DFT results

Formula  Symmetry  Functional  Result
ZrRh2Zn  #123  r²SCAN  interband ε2 (0.5 eV) 11; interband ε2 (0.75 eV) 12; interband ε2 (1 eV) 24; interband ε2 (1.25 eV) 27; interband ε2 (1.5 eV) 34; interband ε2 (2 eV) 27
YNiGaAl3  #63  r²SCAN  interband ε2 (3 eV) 18; interband ε2 (5 eV) 8.2
TaFeRhGa  #216  r²SCAN  interband ε2 (0.5 eV) 47; interband ε2 (0.75 eV) 33; interband ε2 (1 eV) 27; interband ε2 (1.25 eV) 20; interband ε2 (1.5 eV) 18; interband ε2 (2 eV) 19
Ba2In2Bi5  #123  r²SCAN+rVV10  interband ε2 (0.5 eV) 55; interband ε2 (0.75 eV) 44; interband ε2 (1 eV) 47; interband ε2 (1.25 eV) 35; interband ε2 (1.5 eV) 28; interband ε2 (2 eV) 18
LaNiCuSn2  P4/nmm  r²SCAN  interband ε2 (3 eV) 13; interband ε2 (5 eV) 8.3
BaLaCu2Sb2  #164  r²SCAN+rVV10  interband ε2 (3 eV) 9.4; interband ε2 (5 eV) 9.1
Ca2Pt3Si  #194  r²SCAN  interband ε2 (0.5 eV) 63; interband ε2 (0.75 eV) 34; interband ε2 (1 eV) 27; interband ε2 (1.25 eV) 32; interband ε2 (1.5 eV) 26; interband ε2 (2 eV) 15
ordered CaPd2Sb0.5As1.5  #115  r²SCAN  interband ε2 (3 eV) 7.5; interband ε2 (5 eV) 7.5
Sc3AuC  #221  r²SCAN  interband ε2 (0.5 eV) 52; interband ε2 (0.75 eV) 27; interband ε2 (1 eV) 9.9; interband ε2 (1.25 eV) 7.9; interband ε2 (1.5 eV) 10; interband ε2 (2 eV) 12
HfRuRhGa  #216  r²SCAN  interband ε2 (3 eV) 13; interband ε2 (5 eV) 19
Sr3Pd2Zn2P4  #164  r²SCAN  interband ε2 (3 eV) 8.9; interband ε2 (5 eV) 7.9
Mg4AuBi  #123  r²SCAN  interband ε2 (0.5 eV) 20; interband ε2 (0.75 eV) 17; interband ε2 (1 eV) 18; interband ε2 (1.25 eV) 18; interband ε2 (1.5 eV) 11; interband ε2 (2 eV) 8.8
NiPdPtGa  F-43m  r²SCAN  interband ε2 (3 eV) 13; interband ε2 (5 eV) 6.3
Ca2Pt6BP  #59  r²SCAN  interband ε2 (3 eV) 12; interband ε2 (5 eV) 6.5
YMg5In6  #71  r²SCAN  interband ε2 (3 eV) 12; interband ε2 (5 eV) 2.6
Mg2CoSi2  #12  r²SCAN  interband ε2 (3 eV) 16; interband ε2 (5 eV) 9.2